| formula | case | theory | remark | r(Si–H) for the newly formed bond, product [Å] |
|---|---|---|---|---|
| Cl-terminated Si0.5Ge0.5(100)-(2×1) surface with one Cl per dimer atom | etch step H(g) → H (on its neighbour Si), with the surface's Si-Si parted (the first reaction of H• near the Si-Si back bond of (*Ge)(*GeCl)(*Si)SiCl), surface unit cell of 1.22 nm² | r2SCAN+rVV10 | one random arrangement of the alloy | 1.51 |